Simulation summary

Within PBEsol on HSE06 geometries, La on Hf's site next to a vacancy of O in HfZrO4 [Pc] (polar orthorhombic phase, Hf and Zr in alternate (001) planes, charge -2, spin 1/2, on the O site with 2 Hf and 1 Zr at a mean 2.11 Å, about C1 symmetry, nucleus: Zr with 7 O at 2.00 to 2.29 Å, with the most spin) (remark: not checked against measurements) is found to have a quadrupole coupling eQVzz/h of ⁹¹Zr of -30.0 MHz.
The vacancy-Y pair (V_O–Y_Zr) in ZrSiO4 [I4_1/amd] (charge 0, spin 1/2, about Cs symmetry, nucleus: Zr with 8 O at 2.11 to 2.28 Å, 3.66 Å from the atom with the most spin) was studied in PBEsol on HSE06 geometries (remark: this charge is never the stable one), where its quadrupole coupling eQVzz/h of ⁹¹Zr equals 23.1 MHz and its net spin on the atom (in its Voronoi cell) equals 0.013 electrons.